Calculated properties

* Cd4Hg2SSe5 (P3m1): r²SCAN (remark: doubtful: the gap is so narrow that the bands may be inverted) electron effective mass 0.04 electron masses
* ordered ZnS$_{0.25}$Se$_{0.5}$Te$_{0.25}$ (Pmm2): Stillinger-Weber (force field) volume 23.6 Å³ per atom